compound  space group  system  theory  remark  result  experimental value
L21 MnFe2Ge  -  -  PBEsol  -  average volume per atom 11.1 A^3/atom  -
Sb2Se2Te  -  free-standing 2D crystal, -3% in-plane biaxial strain  PBE  -  IP 5.29 eV  -
In2GaAlO6  P-6m2  -0.5% equibiaxial strain in (0001)  PBE  -  E_strain 0.496 meV per atom; ⟨σ∥⟩ (tension positive) -1.545 GPa  -
LuBiIn2O6  P-3m1  -  MACE-MPA-0 (machine-learned potential)  -  arithmetic mean of the Voigt and Reuss shear moduli 51.62 GPa; isotropic Young's modulus in the Voigt–Reuss–Hill (VRH) scheme 138.1 GPa; elastic stiffness coefficient c11 210.8 GPa; elastic stiffness coefficient c12 124.5 GPa; elastic stiffness coefficient c13 104.0 GPa; elastic stiffness coefficient c33 195.0 GPa  -
GeCSi2O8  P3  P = 10 GPa  PBE  -  lattice parameter along the a axis 4.569 angstrom; length of lattice vector c 8.288 angstrom; density ρ 2.979 g/cm³; mean distance to the closest neighbouring atom 1.513 angstrom; shortest bond length from Si to its first coordination sphere 1.584 angstrom; longest Si bond length in the first coordination shell 1.611 angstrom  -
NiPt  P4/mmm  in the NiFe lattice  r2SCAN  doubtful  arithmetic mean of the Voigt and Reuss shear moduli 182.5 GPa; isotropic Young's modulus in the Voigt–Reuss–Hill (VRH) scheme 489.2 GPa; elastic stiffness coefficient c11 928.2 GPa; elastic stiffness coefficient c12 306.0 GPa; elastic stiffness coefficient c13 398.1 GPa; elastic stiffness coefficient c33 599.1 GPa  -
WReO6  P4/mmm  P = 10 GPa  RPBE  -  near-Fermi-level density of states (DOS, window half-width ≈ 0.2 eV) 0.160 states/eV per atom  -
GaAlNAs  P3m1  -  r2SCAN+rVV10  -  near-Fermi-level density of states (DOS, window half-width ≈ 0.2 eV) 0.068 states/eV per atom  -
ThSbTe  P4/nmm  -  PET-OMat-S (machine-learned potential)  -  average volume per atom 30.2 A^3/atom  -
AlBNAs  P3m1  in the AlBNP lattice  rVV10  doubtful  near-Fermi-level density of states (DOS, window half-width ≈ 0.2 eV) 0.219 states/eV per atom  -
elemental iron (Fe)  Im-3m  -  PBE  -  near-Fermi-level density of states (DOS, window half-width ≈ 0.2 eV) 0.872 states/eV per atom; mean Fermi velocity ⟨vF⟩ 4.484 10⁵ m/s; electron spin polarization in an energy window around EF 45.35 %; maximum site-projected spin moment 2.083 μ_B  ordered moment 2.18 μB (for Fe, spin moment, 3d plus 4s, neutron diffraction)
ordered AlAs0.5Sb0.5  C222  -  PET-OMat-S (machine-learned potential)  without LO-TO splitting  top zone-centre optical mode 354 cm-1  -